zinc-blende HgSe in F-43m, (110) surface, 6.5 Å film by rSCAN => electron affinity 4.62 eV
orthorhombic tridymite (silica) in #20, (110) slab, 4.4 Å film by r²SCAN => electron affinity 2.40 eV [observed: SiO2 (phase not stated): electron affinity 0.9 eV]
Al4S2SeTe, nanosheet by PBEsol+D3(BJ) (remark: doubtful) => electron affinity 3.98 eV
rhombohedral germanium telluride(11-20) surface, 8.4 Å film by r²SCAN => electron affinity 4.09 eV [observed: GeTe (R3m): electron affinity 4.2 eV (2e+20 carriers per cm³, from Al-Al2O3-GeTe junction, tunnelling)]
GaInS2, neutral sulfur vacancy defect (VS) (next to 3 In) in a sheet, 36-atom cell by r²SCAN+D4 (remark: doubtful) => electron affinity 4.59 eV
ceria (CeO2), (111) slab, 9.3 Å film by GGA-PBEsol => electron affinity 4.39 eV [observed: CeO2 (Fm-3m): electron affinity 4 eV (from conduction band minimum versus vacuum)]
Bi5SbSe9, nanosheet by r²SCAN+D4 (remark: doubtful) => electron affinity 4.93 eV
Janus SSeSn in #156, nanosheet, 2 layers by PBE+D3(BJ) (remark: doubtful) => electron affinity 5.05 eV
CdKSb(100) surface in #129, 19.2 Å film by GGA-PBEsol => electron affinity 2.99 eV
C4MoSi3(11-20) surface in #156, 6.2 Å film by r²SCAN+rVV10 => electron affinity 4.88 eV
4H-tin disulfide, nanosheet, 4 layers by DFT-LDA (remark: doubtful) => electron affinity 5.62 eV [observed: SnS2 (P-3m1): electron affinity 4.16 eV (single crystal, 300 K, slight surface contamination, possible band bending, XPS and IPES)]
B3 aluminum antimonide(110) surface, 8.8 Å film by GGA-PBEsol => electron affinity 4.15 eV [observed: electron affinity 3.65 eV (single crystal, (110) face, photoelectric threshold minus gap)]
Cd2HgSTe2(010) surface in #44, 4.5 Å film by WC => electron affinity 3.82 eV
CdSe2Zn(11-20) surface in #156, 4.1 Å film by GGA-PBEsol => electron affinity 3.59 eV
AlInN2(010) surface in #8, 8.3 Å film by BLYP+D3 => electron affinity 3.79 eV
wurtzite GeSi(11-20) surface in #186, 7.9 Å film, hydrogen-capped by HSE06@PBE => electron affinity 2.84 eV